First-principles data

Y2CoNiGe4 (space group Amm2) by DFT-r2SCAN -> optical reflectivity R at 450 nm 45 %, optical reflectivity R at 550 nm 43 %, optical reflectivity R at 633 nm 46 %, optical reflectivity R at 650 nm 47 %
orthorhombic Ag2Ca3Ir (space group No. 65) by DFT-r2SCAN -> optical reflectivity R at 450 nm 54 %, optical reflectivity R at 550 nm 64 %, optical reflectivity R at 633 nm 68 %, optical reflectivity R at 650 nm 68 %
hexagonal AlAuZr (space group No. 187) by DFT-r2SCAN -> optical reflectivity R at 450 nm 47 %, optical reflectivity R at 550 nm 49 %, optical reflectivity R at 633 nm 53 %, optical reflectivity R at 650 nm 53 %
Pd4SbAs (space group Cmc21) by DFT-r2SCAN -> optical reflectivity R at 450 nm 53 %, optical reflectivity R at 550 nm 56 %, optical reflectivity R at 633 nm 59 %, optical reflectivity R at 650 nm 60 %